crystal; case; functional; net restoring force F acting on the recoiling SiCl at 111.6 fs [eV/Å]; net restoring force F acting on the recoiling SiCl at 140.2 fs [eV/Å]
Cl-modified (100) Si (2×1 reconstruction, starting termination of one H per dimer atom, 3.4 Cl-for-H substitutions per nm²); recoil ejection of SiCl from the surface, recoil: 10.13 eV to whole SiCl, direction: outward normal, Si-Si bonds to surface: 3, depth of group's Si below highest atom: 1.96 Å, cell: 1.18 nm², temperature: 0 K, one trajectory; r²SCAN molecular dynamics; 0.65; 0.29